{"compound": "amorphous HfO2 between TiN(001) electrodes with 5.2 more O per nm²", "system": "Hf atom (bonded to 7 O at 2.07 to 2.48 Å and 1 Cl at 2.76 Å; bonded to the added Cl; 3.4 Å into the amorphous HfO2 from the electrode's outer plane) at Cl on O's site (2.3 Å into the amorphous HfO2 from the electrode's outer plane) in a stack", "method": "LAK ΔSCF on r2SCAN geometries", "remark": "atoms' shifts narrowly missed their lab check; one small model of the interface; the stack has a lower, rebuilt form; a final state screened by an electron from the metal, up to 1 eV under the poorly screened one; the frozen core made Hf's shifts 21% too large in test molecules", "Hf 4f CLS vs. the same atom with the defect absent [eV]": -0.05}
{"compound": "a-HfO₂ on a-SiO₂ (model 2)", "system": "Hf atom (bonded to 7 O at 1.99 to 2.45 Å; 0.6 Å into the amorphous HfO2 from the interface) in a stack", "method": "r2SCAN ΔSCF on HSE06 geometries", "remark": "atoms' shifts narrowly missed their lab check; one small model of the interface; the frozen core made Hf's shifts 21% too large in test molecules", "Hf 4f chemical shift from the average binding energy in the bulk-like region of the amorphous HfO₂ [eV]": 0.45}
{"compound": "HZO", "space_group": "Pc", "system": "tungsten substituting for hafnium (W(Hf)), polar orthorhombic phase, Hf and Zr in alternate (001) planes, charge +2, atom: Hf with 7 O at 2.02 to 2.32 Å, 3.8 Å from the defect", "method": "HSE06 ΔSCF on r2SCAN geometries", "remark": "such values missed their lab check, which had only other elements; the frozen core may make Hf's shifts 10 to 20% too large", "Hf 4f core-level shift relative to the perfect crystal [eV]": 0.37}
{"compound": "monoclinic hafnium oxide", "system": "carbon–hydrogen defect pair (C(O)–Hᵢ), charge -1, on the O site with 4 Hf at 2.14 to 2.25 Å, atom: Hf with 6 O at 2.05 to 2.33 Å, 1 C at 2.17 Å and 1 H at 2.17 Å, 2.2 Å from the defect", "method": "HSE06 ΔSCF on r2SCAN geometries", "remark": "such values missed their lab check, which had only other elements; the frozen core may make Hf's shifts 10 to 20% too large", "Hf 4f core-level shift relative to the perfect crystal [eV]": -0.88}
{"compound": "orthorhombic-phase Hf₀.₅Zr₀.₅O₂ with TiN(111) top and bottom electrodes and 5.6 O atoms added per nm²", "system": "Hf atom (bonded to 1 H at 1.95 Å and 5 O at 2.04 to 2.17 Å; bonded to the added H; 3.0 Å into the orthorhombic Hf0.5Zr0.5O2 from the electrode's outer plane that the polarization points towards) at interstitial H (2.5 Å into the orthorhombic Hf0.5Zr0.5O2 from the electrode's outer plane that the polarization points towards) in a stack", "method": "PBEsol ΔSCF on r2SCAN geometries", "remark": "atoms' shifts narrowly missed their lab check; one small model of the interface; the oxide has a head-to-head domain wall; without the defect, a final state screened by an electron from the metal, up to 1 eV under the poorly screened one; a final state screened by an electron from the metal, up to 1 eV under the poorly screened one; the frozen core made Hf's shifts 21% too large in test molecules", "Hf 4f CLS vs. the same atom with the defect absent [eV]": -0.20, "ΔE_B^initial(Hf 4f) vs. the same atom without the defect [eV]": -0.41, "ΔE_B^final(Hf 4f), screening term only, vs. the same atom without the defect [eV]": 0.21}
{"compound": "HfO2 on Si(001)", "system": "Hf atom (bonded to 5 O at 1.98 to 2.08 Å; 2.7 Å into the amorphous HfO2 from the interface) in a stack", "method": "HSE06 ΔSCF", "remark": "atoms' shifts narrowly missed their lab check; one small model of the interface; the frozen core made Hf's shifts 21% too large in test molecules", "Hf 4f chemical shift from the average binding energy in the bulk-like region of the amorphous HfO₂ [eV]": -0.55}
{"compound": "HfO₂-covered, gallium-terminated GaAs(001)", "system": "Hf atom (bonded to 6 O at 1.97 to 2.55 Å; 1.9 Å into the amorphous HfO2 from the interface) in a stack", "method": "r2SCAN ΔSCF on HSE06 geometries", "remark": "atoms' shifts narrowly missed their lab check; one small model of the interface; the frozen core made Hf's shifts 21% too large in test molecules", "Hf 4f chemical shift from the average binding energy in the bulk-like region of the amorphous HfO₂ [eV]": 0.11}
{"compound": "orthorhombic Hf₀.₅Zr₀.₅O₂(100)/amorphous SiO₂ stack", "system": "Hf atom (bonded to 6 O at 2.05 to 2.28 Å and 1 Si at 2.99 Å; 2.0 Å from the defect's centre; 1.4 Å into the orthorhombic Hf0.5Zr0.5O2 from the interface) at an O vacancy (charge 0; 0.3 Å into the orthorhombic Hf0.5Zr0.5O2 from the interface) in a stack", "method": "PBEsol ΔSCF on HSE06 geometries", "remark": "atoms' shifts narrowly missed their lab check; one small model of the interface; the alloy is an ordered stand-in; the frozen core made Hf's shifts 21% too large in test molecules", "Hf 4f CLS vs. the same atom with the defect absent [eV]": -0.12, "ΔE_B^initial(Hf 4f) vs. the same atom without the defect [eV]": 0.06, "ΔE_B^final(Hf 4f), screening term only, vs. the same atom without the defect [eV]": -0.18}
{"compound": "orthorhombic HfO₂(100)/amorphous Al₂O₃ stack", "system": "Hf atom (bonded to 7 O at 2.04 to 2.26 Å; 6.4 Å into the orthorhombic HfO2 from the interface) in a stack", "method": "PBEsol ΔSCF on HSE06 geometries", "remark": "atoms' shifts narrowly missed their lab check; one small model of the interface; the frozen core made Hf's shifts 21% too large in test molecules", "Hf 4f core-electron binding-energy shift ΔE_b against the site-averaged value inside orthorhombic HfO₂ [eV]": -0.09, "initial-state part of the Hf 4f shift (relative to the mean line inside the orthorhombic HfO2) [eV]": -0.09, "final-state (screening) part of the Hf 4f shift (relative to the mean line inside the orthorhombic HfO2) [eV]": 0.00}
{"compound": "amorphous HfO2 on amorphous InGaZn4O7", "system": "Hf atom (bonded to 8 O at 2.05 to 2.49 Å; 5.9 Å into the amorphous HfO2 from the interface) in a stack", "method": "HSE06 ΔSCF", "remark": "atoms' shifts narrowly missed their lab check; one small model of the interface; the frozen core made Hf's shifts 21% too large in test molecules", "Hf 4f chemical shift from the average binding energy in the bulk-like region of the amorphous HfO₂ [eV]": -0.32}
{"compound": "amorphous HfO2 between Ru(0001) electrodes", "system": "Hf atom (bonded to 5 O at 2.09 to 2.21 Å and 1 Ru at 2.69 Å; 2.5 Å into the amorphous HfO2 from the electrode's outer plane) in a stack", "method": "PBEsol ΔSCF on r2SCAN geometries", "remark": "atoms' shifts narrowly missed their lab check; one small model of the interface; the stack has a lower, rebuilt form; the shift's zero is unsure by a few tenths of an eV; the frozen core made Hf's shifts 21% too large in test molecules", "ΔBE(Hf 4f) vs. the mean in amorphous HfO₂ at 3–5.5 Å from the metal [eV]": -0.27, "initial-state shift of the hafnium 4f binding energy from its average in the amorphous HfO₂ at distances of 3 to 5.5 Å from the metal [eV]": 0.28, "core-hole screening contribution to the Hf 4f shift with respect to the average line in the amorphous HfO₂ between 3 and 5.5 Å from the metal [eV]": -0.55}
{"compound": "amorphous HfO2 on monolayer WS2", "system": "Hf atom (bonded to 6 O at 1.95 to 2.43 Å; 2.0 Å from the defect's centre; 2.2 Å into the amorphous HfO2 from the interface) at an O dangling bond (backed by two Hf) (charge -1; 1.2 Å into the amorphous HfO2 from the interface) in a stack", "method": "r2SCAN ΔSCF on HSE06+D3(BJ) geometries", "remark": "atoms' shifts narrowly missed their lab check; one small model of the interface; the frozen core made Hf's shifts 21% too large in test molecules", "Hf 4f CLS vs. the same atom with the defect absent [eV]": -0.56}
{"compound": "a-HfO₂ on a-In₃GaZn₂O₈", "system": "Hf atom (bonded to 6 O at 1.99 to 2.25 Å; 2.4 Å from the defect's centre; 0.5 Å into the amorphous HfO2 from the interface) at an O vacancy (charge 0; 1.6 Å into the amorphous In3GaZn2O8 from the interface) in a stack", "method": "HSE06 ΔSCF", "remark": "atoms' shifts narrowly missed their lab check; one small model of the interface; the frozen core made Hf's shifts 21% too large in test molecules", "Hf 4f CLS vs. the same atom with the defect absent [eV]": -0.27}
{"compound": "amorphous HfO₂/monolayer MoS₂ stack", "system": "Hf atom (bonded to 6 O at 1.93 to 2.26 Å; 6.6 Å into the amorphous HfO2 from the interface) in a stack", "method": "PBEsol ΔSCF on HSE06+D3(BJ) geometries", "remark": "atoms' shifts narrowly missed their lab check; one small model of the interface; the frozen core made Hf's shifts 21% too large in test molecules", "Hf 4f chemical shift from the average binding energy in the bulk-like region of the amorphous HfO₂ [eV]": 0.08, "ΔE_B(Hf 4f, initial state) relative to the amorphous HfO₂ interior mean [eV]": 0.04, "Hf 4f binding-energy shift due to final-state effects (reference: average line inside the amorphous HfO₂ film) [eV]": 0.04}
{"compound": "orthorhombic Hf₀.₅Zr₀.₅O₂(100)/amorphous Al₂O₃ stack", "system": "Hf atom (bonded to 7 O at 2.02 to 2.28 Å; 6.4 Å into the orthorhombic Hf0.5Zr0.5O2 from the interface) in a stack", "method": "PBEsol ΔSCF on HSE06 geometries", "remark": "atoms' shifts narrowly missed their lab check; one small model of the interface; the alloy is an ordered stand-in; the frozen core made Hf's shifts 21% too large in test molecules", "Hf 4f core-electron binding-energy shift ΔE_b against the site-averaged value inside orthorhombic Hf₀.₅Zr₀.₅O₂ [eV]": -0.05, "initial-state part of the Hf 4f shift (relative to the mean line inside the orthorhombic Hf0.5Zr0.5O2) [eV]": -0.05, "final-state (screening) part of the Hf 4f shift (relative to the mean line inside the orthorhombic Hf0.5Zr0.5O2) [eV]": 0.00}